Computed values

alpha-quartz GeO2 (P3121), Si on Ge's site next to Si on Ge's site, charge 0, C1 symmetry, local vibrational mode: the 13th highest of 16, in a phonon gap by DFT-r2SCAN (remark: its lab check passed, but had no case like this) => isotope shift of the harmonic wavenumber (³⁰Si in place of ²⁸Si at both of the defect's Si) -1.9 cm-1
monoclinic ZrO2 (P21/c), Hf on Zr's site next to N on O's site, charge +2, at a 3-fold site of O, C1 symmetry, local vibrational mode: the only one, mainly a stretch of O-N by DFT-r2SCAN (remark: its lab check passed, but had no case like this) => isotope shift of the harmonic wavenumber (¹⁵N in place of ¹⁴N at the defect's N) -18.1 cm-1, isotope shift of the harmonic wavenumber (¹⁸O in place of ¹⁶O at an O 1.39 Å from the defect's N) -24.5 cm-1